DFT-r2SCAN gives NiGe (space group Pnma) (MnP-type structure, axes b < a < c, in tension along [001], other stresses relaxed) a spacing of the Ni-Ni neighbours stretched most by the load at 10% strain in tension of 3.573 angstrom.